Computed values

Formula & Symmetry & Case & Functional & Remark & Result \\
\hline
bare anatase TiO2(101) & - & etch step CH3Cl(g) → CH3 (on 1 O) + Cl (on 1 Ti) (CH3Cl breaking its C-Cl bond), 1.16 nm² cell & transition-state theory on RPBE//r2SCAN+rVV10 & not checked against measurements & log10 of the rate of passing over the activation barrier in s⁻¹ per available site, gas reactant at 1 Torr, 25 °C -30.3; log10 of the rate of passing over the activation barrier in s⁻¹ per available site, gas reactant at 1 Torr, 250 °C -16.6; log10 of the rate of passing over the activation barrier in s⁻¹ per available site, gas reactant at 1 Torr, 600 °C -9.1 \\
a-In–Ga–Zn–O with cation ratio In:Ga:Zn = 1:2:1 & - & In atom (bonded to 5 O; 2.49 Å from the defect) at interstitial H (charge +1; as a hydroxyl; nearest metals In at 2.5 Å, Ga at 2.5 Å, In at 2.6 Å, Ga at 3.0 Å and Ga at 3.0 Å) & LAK on r2SCAN geometries & such values missed their lab check, which had only other elements; a learned potential made the glass; includes a lasting rearrangement of the glass & ¹¹⁵In quadrupolar coupling constant C_Q -212 MHz \\
gas-phase dissociative ionization e⁻ + AlH(tBu) → Al(tBu)⁺ + H + 2 e⁻ & - & - & B2GP-PLYP-D3(BJ)//ωB97X-D3(BJ) & not checked against measurements & thermodynamic threshold (T = 0 K) 8.88 eV \\
rutile-phase TiO2 containing 1 Sc and 1 Ta in place of Ti atoms per 8 formula units & - & most stable arrangement identified, P1 cell fully relaxed at 0 GPa & PBEsol & not checked against measurements; functionals give different space groups & softest optical mode frequency at Γ (24 atoms per cell, LO-TO splitting not included) 47 1/cm; maximum optical phonon frequency at Γ (24-atom cell, LO–TO splitting neglected) 830 1/cm \\
single Ta-for-Al substitution in the uppermost atomic plane of Al(111) & - & - & r2SCAN+rVV10 on rescaled rev-vdW-DF2 geometries & the same calculation in rev-vdW-DF2 missed its lab check on pure metals & E_sub (Ta replacing Al, solid Ta and Al as references) -0.09 eV; energy change on moving the impurity to this site from an equivalent site 4.7 Å below the surface 0.86 eV \\
gaseous AlMe2(vinyl) & - & - & PBE0-D3(BJ) & - & shortest Al-C bond in the coordination sphere of the central atom 1.949 Å; r_max(Al–C), central atom to ligand 1.954 Å; intrinsic atomic orbital charge on the central Al 1.14 e; central-atom Al charge from Bader charge analysis 2.30 e \\
ruthenium thermal ALD on the Ru(0001) surface by alternating RuF5 and N2H4 pulses & - & doses: 10 Pa for 2 s then 100 Pa for 10 s, with 5 s purges & a mean-field microkinetic model on optB88-vdW//rev-vdW-DF2 (worse than guessing on published processes) & this model missed its lab check; no growth of Ru; that may be false, as this functional puts deposition too far uphill; not yet steady & net GPC (Ru, 100 °C) 0.00 atoms/nm² \\
an isolated pair of neutral Mg and Sc atoms & - & lowest electronic state found, positive if the Sc end is positive & scalar-relativistic r2SCAN & - & μ(R = 1 Å) 3.06 D; μ(R = 1.1 Å) 2.95 D; μ(R = 1.2 Å) 3.11 D; μ(R = 1.3 Å) 3.34 D; μ(R = 1.4 Å) 3.55 D; μ(R = 1.5 Å) 3.12 D \\
ZrO2 in the amorphous state & - & one Ne atom & transition-state theory on r2SCAN+rVV10 & not checked against measurements; a learned potential made the glass; uncertain by an order of magnitude or more; a real film may be far more permeable & median log10 gas permeability over 5 cells (mol·m⁻¹·s⁻¹·Pa⁻¹, dilute limit, 25 °C) -64.7; median log10 gas permeability over 5 cells (mol·m⁻¹·s⁻¹·Pa⁻¹, dilute limit, 200 °C) -45.9; median log10 gas permeability over 5 cells (mol·m⁻¹·s⁻¹·Pa⁻¹, dilute limit, 400 °C) -36.4 \\
a-In–Ga–Zn–O with cation ratio In:Ga:Zn = 1:1:2 & - & O atom (bonded to 2 In and 2 Zn; 2.37 Å from the defect) at interstitial H (charge -1; as a hydroxyl; nearest metals Zn at 2.4 Å, Zn at 2.5 Å, Zn at 2.6 Å, In at 2.8 Å and Zn at 3.1 Å) & r2SCAN & such values missed their lab check; a learned potential made the glass; it may ionize in a larger cell; metals trap two of the electrons, and in HSE06 such forms are almost never as stable as charge +1 & NQCC C_Q for ¹⁷O 0.62 MHz; quadrupolar asymmetry parameter ηQ 0.62 \\
F_O in amorphous In-Ga-Zn-O (In:Ga:Zn = 5:1:6) & - & at the oxygen position bound to zinc at 1.94, 1.97 and 2.03 Å and to indium at 2.10 Å before defect formation & DD-PBE0 & a learned potential made the glass; not checked against measurements; one site in one model & incorporation energy of ½F2 into the O vacancy (initial charge 0, final charge +1, Fermi energy at the CBM, negative if exothermic) -4.62 eV; incorporation energy of ½F2 into the O vacancy (initial charge +2, final charge +1, Fermi energy at the CBM, negative if exothermic) -4.62 eV \\
a-SiO2 with 4.1 OH/nm² & - & etch step (*O)2SiF2 + HF(g) + NH3(g) → (*O)SiF3 + *OH + NH3(g) (HF breaking the Si-O back bond, with NH3 as the proton's relay), starting geometry around one Si atom: Si-F bonds of 1.58 and 1.58 Å, Si-O bonds of 1.59 and 1.61 Å, in a cell of 1.45 nm² & r2SCAN+rVV10 & one patch of a glass that a learned potential made; one site of one small amorphous model; the reference surface relaxed to a lower form; the saddle covers only a later part of the step; the surface is metastable, as it has a lower form & Bader charge of the reacting O at the TS -1.52 e; Bader charge of the reacting Si at the TS 3.38 e; Bader charge of the reacting F at the TS -0.87 e; Bader charge of the reacting N at the TS -1.11 e \\
a-In–Ga–Zn–O with cation ratio In:Ga:Zn = 1:1:4 & - & H atom (neighbours Zn at 1.64 Å (which has 3 O), Zn at 1.73 Å (4 O); nearest O at 2.68 and 2.73 Å) at an O vacancy holding one H (charge 0; as H on metal; the missing O was bonded to 4 Zn; nearest metals Zn at 1.5 Å, Zn at 2.3 Å, Zn at 2.9 Å, Zn at 3.1 Å and Zn at 3.2 Å) & LAK on r2SCAN geometries & a learned potential made the glass; it may ionize in a larger cell; this form is never the stable one in HSE06 & integrated s spin density within the atom's PAW sphere 0.006 electrons \\
amorphous InZnO_x (In/Zn = 1/1) & - & In atom (bonded to 5 O at 2.05 to 2.36 Å), sample 4, generated by quenching, no defect introduced & r2SCAN & such values missed their lab check, which had only other elements; a learned potential made the glass & ¹¹⁵In quadrupolar coupling constant C_Q 274 MHz; quadrupolar asymmetry parameter ηQ 0.50 \\
amorphous InGaO_x (In/Ga = 2/1) & - & In atom (bonded to 6 O at 2.10 to 2.56 Å), sample 2, generated by quenching, no defect introduced & HSE06 on r2SCAN geometries & such values missed their lab check, which had only other elements; a learned potential made the glass & ¹¹⁵In quadrupolar coupling constant C_Q 107 MHz \\
amorphous InZnO_x (In/Zn = 1/5) & - & Zn atom (bonded to 4 O at 1.99 to 2.09 Å), sample 1, generated by quenching, no defect introduced & r2SCAN with semicore states & such values missed their lab check; a learned potential made the glass & ⁶⁷Zn quadrupolar coupling constant C_Q 30.6 MHz \\
wurtzite GaN & P63mc & Li on Ga's site, charge 0, spin 1, about Cs symmetry, nucleus: Ga with 4 N at 1.92 to 1.96 Å, 1.96 Å from the atom with the most spin, mean of 3 alike & HSE06 & the isotropic part lacks core polarization & principal value of A(⁶⁹Ga) closest to zero -45.8 MHz; ⁶⁹Ga principal hyperfine coupling constant (second largest in magnitude) -47.4 MHz; largest-magnitude principal value of the ⁶⁹Ga hyperfine tensor -47.9 MHz \\
Y adatom on a free-standing GaS monolayer containing a single top-layer S vacancy & - & - & r2SCAN+rVV10 & this method missed its lab check; may not be converged; the highest hop lies on one face, not in the crossing & saddle-point energy for permeation relative to the free atom -2.84 eV; energy relative to bulk Y at the transition state for passing through 1.49 eV; transition-state energy for passing through the sheet, relative to an adatom on the pristine sheet -1.14 eV \\
N vacancy with added F near the interface of SiO2 on the polar faces of GaN & - & d = 1.3 Å into GaN, interface 1: Ga-polar GaN(0001)/SiO2 & TASK & one site in one model; a metastable level in HSE06; its depth differs with its charge; the same calculation in HSE06 missed its lab check & Fermi level position above the GaN VBM where the stable charge state changes between +2 and +1 1.42 eV; Fermi level position above the GaN VBM where the stable charge state changes between +1 and 0 2.02 eV \\
gas-phase reaction AlEt → Al + Et & - & - & ωB97M-V//PBE0-D3(BJ) & not checked against measurements & ΔH_diss(298 K) of the bond 278.2 kJ/mol; Gibbs free energy of reaction at 298 K and 1 bar 239 kJ/mol; Gibbs free energy of reaction at 500 K and 1 bar 212 kJ/mol; Gibbs free energy of reaction at 700 K and 1 bar 185 kJ/mol \\
silicon at the coincidence-lattice interface of copper (111) with the nitrogen-terminated (0001) face of WC-type TaN & - & one solute atom per 0.66 nm², with TaN strained -0.6% and -0.6% to fit a 4:3 surface-cell match at 30° rotation & RPBE & the same calculation in r2SCAN missed its lab check; an idealized interface, with no sites tried inside the TaN; the fracture surfaces are metastable & Rice-Wang strengthening energy per solute atom (positive = strengthening, negative = embrittling), solute remaining on the Cu surface 0.18 eV \\
gas-phase dissociative ionization e⁻ + RuMeF → RuMe + F⁺ + 2 e⁻ & - & - & B2GP-PLYP-D3(BJ)//ωB97X-D3(BJ) & not checked against measurements & thermodynamic threshold (T = 0 K) 21.89 eV \\
water interstitial (H2O or 2 OH) in amorphous In-Ga-Zn oxide of atomic ratio In:Ga:Zn = 3:1:1 & - & at a site beside a void where it rests at charge 0 as two hydroxyls, with O bonded to Zn at 2.05 Å, In at 2.10 Å, In at 2.53 Å, and O bonded to In at 2.19 Å, In at 2.22 Å, In at 2.33 Å & HISS & a learned potential made the glass; not checked against measurements, and a related check on crystals missed; one site in one model & total energy of the two-hydroxyl configuration minus that of the molecular configuration -0.74 eV \\
an extra Ti atom in amorphous Ru80P20 & - & relaxed from the largest voids, mean over sites & PBEsol on r2SCAN geometries & not checked against measurements; a learned potential made the glass & heat of solution relative to bulk Ti -1.09 eV \\